DFT results

orthorhombic Al2SiO5 (space group No. 63) | SevenNet-l3i5 (machine-learned potential) | E − E(P-1): 91.53 meV/atom
cubic AlCu (space group No. 221) | MACE-MPA-0 (machine-learned potential) | E − E(P-1): 61.49 meV/atom
cubic AgAl3 (space group No. 221) | MACE-MPA-0 (machine-learned potential) | E − E(P-1): 40.81 meV/atom